La2RhPt3Si4 (C222), Ca-for-La substitution, substituted fraction x = 1/6 by DFT-r2SCAN => substitutional energy 0.82 eV
C40 tungsten disilicide, Fe-for-W substitution, substituted fraction x = 1/9 by DFT (LDA) (remark: doubtful: it includes the strain energy of another functional's geometry) => substitutional energy 0.87 eV
Mg2FeCo3 (R-3m), Ni-for-Co substitution, substituted fraction x = 1/12 by DFT-r2SCAN (remark: doubtful: it includes the strain energy of another functional's geometry) => substitutional energy -0.10 eV
ordered Sb2S0.5Te2.5 (Pm), As-for-Te substitution (site 2 of 5), substituted fraction x = 1/20 by PBEsol+D3 (remark: doubtful: it includes the strain energy of another functional's geometry) => substitutional energy 0.69 eV
antiperovskite Ca3SnO (Pm-3m), Cl-for-O substitution, substituted fraction x = 1/7 by SevenNet-l3i5 (machine-learned potential) => substitutional energy 3.08 eV
PtCoO2 (R-3m), Mg-for-Pt substitution, substituted fraction x = 1/7 by DFT-HSE06 => substitutional energy -2.52 eV
stannite CZTSe, As-for-Cu substitution, substituted fraction x = 1/10 by DFT-PBEsol (remark: doubtful) => substitutional energy 2.26 eV
Cd2Zn4S3Se3 (Pmm2), Te-for-Se substitution (site 2 of 3), substituted fraction x = 1/6 by PBEsol+D3 (remark: doubtful: it includes the strain energy of another functional's geometry) => substitutional energy 0.88 eV
ordered TaW0.5Mo0.5Co4 (P3m1), Sc-for-Ta substitution (next to 12 Co, 3 Ta and 1 W), substituted fraction x = 1/6 by MACE-MPA-0 (machine-learned potential) => substitutional energy -0.01 eV
RuRhZnSn (F-43m), Ga-for-Zn substitution, substituted fraction x = 1/8 by DFT-r2SCAN => substitutional energy -0.40 eV
La3Se4 (I-43d), I substituting for Se, 1 in 16 by optB88-vdW (remark: doubtful: it includes the strain energy of another functional's geometry) => substitutional energy 1.51 eV
Sr2AuGa4Ge3 (P-4m2), Ag-for-Au substitution, substituted fraction x = 1/4 by optPBE-vdW (remark: doubtful: it includes the strain energy of another functional's geometry) => substitutional energy 0.69 eV
Pt11Al5 (P2/m), Ir-for-Pt substitution (site 1 of 7), substituted fraction x = 1/22 by DFT-HSE06 (remark: doubtful: it includes the strain energy of another functional's geometry) => substitutional energy 0.76 eV
Ti3NbMn4 (Pmmm), Ta-for-Ti substitution (14-fold site), substituted fraction x = 1/12 by DFT-HSE06 => substitutional energy -0.69 eV
zinc molybdate, Li-for-Zn substitution in a sheet, substituted fraction x = 1/6 by DFT-r2SCAN => substitutional energy 0.93 eV
La2AuIn8 (P4/mmm), Pd substituting for Au, 1 in 4 by r2SCAN+SOC => substitutional energy -0.80 eV